Simulation summary

1. Pd$_2$In (Pnma, #62): r2SCAN (remark: not checked against measurements) Pd-s fraction of the projected DOS at the Fermi energy 8 %, percentage Pd p character of the projected density of states at the Fermi level 3 %, percentage Pd d character of the projected density of states at the Fermi level 53 %, In-s fraction of the projected DOS at the Fermi energy 7 %, percentage In p character of the projected density of states at the Fermi level 30 %